Simulation summary

At the ωB97X-D3(BJ) level, the transition state for TiCl$_4$ + Si(CH$_3$)(OSiH$_3$)$_3$ → Ti(CH$_3$)Cl$_3$ + SiCl(OSiH$_3$)$_3$ in the gas phase (singlet path; second reactant: a molecular model of a methyl; surface modeled: a low-k organosilicate) (remark: another of the model's groups binds in the highest saddle, which may lie too low) shows a Ti···Cl separation in the bond undergoing cleavage of 2.69 Å, a Mayer bond index of the breaking Ti···Cl bond of 0.39, a Si···C separation in the bond undergoing cleavage of 2.13 Å, a Mayer bond index of the breaking Si···C bond of 0.66, a length of the forming Ti–C bond of 2.28 Å and a Mayer bond order (MBO) of the Ti–C bond being formed of 0.62. At the ωB97M-V//ωB97X-D3(BJ) level, gaseous ReOF (name: fluorooxorhenium) (remark: not checked against measurements) shows a vertical ionization energy of 9.34 eV, an adiabatic IE of 9.28 eV, a VEA of 1.94 eV, an adiabatic electron affinity of 2.23 eV and a vertical detachment energy of the anion of 2.36 eV. According to ωB97M-V/C-PCM//B3LYP-D4, the aqueous-phase reaction between HF and GeF$_2$(SiH$_3$)$_2$ forming GeF$_3$(SiH$_3$) and SiH$_4$ (in pure water, 1 M undissociated molecules, continuum solvation only) (remark: checked against only a few measurements) has a G(products) − G(reactants) at 25 °C of -57.6 kJ/mol. According to scalar-relativistic CCSD(T), the C + Sb system (two neutral atoms in free space) (most stable electronic state found, E = 0 for the dissociated atoms) (remark: not checked against measurements) has an interatomic potential at 0.5 Å of 662.8 eV, an interatomic potential at 0.6 Å of 376.2 eV, an interatomic potential at 0.7 Å of 222.1 eV, an interatomic potential at 0.8 Å of 136.8 eV, an interatomic potential at 0.9 Å of 86.82 eV and an interatomic potential at 1 Å of 55.44 eV. According to B2GP-PLYP-D3(BJ)//ωB97X-D3(BJ), the gas-phase electron-impact dissociative ionization e + TeBr(NH$_2$) → TeBr⁺ + NH$_2$ + 2e (remark: not checked against measurements) has an E$_{th}$ (thermochemical, 0 K) of 10.88 eV. According to DFT-PBEsol, O atoms randomly occupying interstitial sites in copper (space group Fm$\bar{3}$m, #225) (c = 5.8/100 per lattice site) has an electronic density of states at the Fermi energy, N(E$_F$) of 0.31 states/(eV atom). At the transition-state theory on rev-vdW-DF2//r2SCAN+rVV10 level, the reaction [C2F3O2]* + Hf(NMe2)4 → NMe2* + [C2F3O2]Hf(NMe2)3* (Hf(NMe2)4 = tetrakis(dimethylamido)hafnium) at a full inhibitor layer of CF3COOH (bound by CF3COOH + OH* → C2O2F3* + H2O; 4.2 per nm²), less one molecule per cell, on a-HfO$_2$ with a surface OH coverage of 6.7 per nm² (A = 1.19 nm², P = 10 Pa) (remark: not checked against measurements; from a constrained structure, not a true saddle; in the adsorbed product the ligand only bridges to the surface; one patch of a glass that a learned potential made; the constraint may raise the top; the product can fall back, so it assumes a further step that takes 1 s; with estimated vibrations) shows a log10 of the net rate per site in s⁻¹ at 150 °C, for this reaction in the absence of competing ones of -18.8, a log10 of the net rate per site in s⁻¹ at 250 °C, for this reaction in the absence of competing ones of -19.2 and a log10 of the net rate per site in s⁻¹ at 350 °C, for this reaction in the absence of competing ones of -19.4. According to transition-state theory on r2SCAN+rVV10, the reaction Mo(MeCp)(CO)2(NO) → Mo(MeCp)(CO)(NO)* + CO (Mo(MeCp)(CO)2(NO) = dicarbonyl(methylcyclopentadienyl)(nitrosyl)molybdenum) on β-Si3N4(0001) with 6.0 OH and 6.0 NH per nm² (1.50 nm² cell, gas at 10 Pa) (remark: this method missed its lab check on sticking probabilities; a lower path may exist; the slab has a lower form; with estimated vibrations) has a log10 of the pre-exponential factor for the reaction from the adsorbed state in s⁻¹ at 250 °C of 12.6 and a log10 of the first-order rate constant for reaction of the adsorbed species, in s⁻¹, at 250 °C of -2.7.